First-principles data

We ran BEEF-vdW on B1 C1 Y1 [No. 187] (remark: doubtful: the cell and its end members may not have kept one structure) and found that its ΔH_mix relative to YB₂ (P6/mmm) and YC₂ (P6/mmm) is -95.33 meV atom⁻¹.